{"compound": "α-cristobalite SiO2(101) with a single-silanol density of 4.9 nm⁻²", "system": "reaction O-Sc(C5H5)2* + H2O → O-Sc(C5H5)(OH)* + CpH (co-reactant's ligand exchange; following O-H* + ScCp3 → O-Sc(C5H5)2* + CpH; the grafted Sc is bonded to one O and one OH of the surface), 1.63 nm² supercell", "method": "r2SCAN+rVV10", "Sc-C distance at the transition state (a bond that the reaction breaks, longest of 5) [Å]": 2.96, "lower limit of the transition-state imaginary vibrational frequency [cm-1]": 763}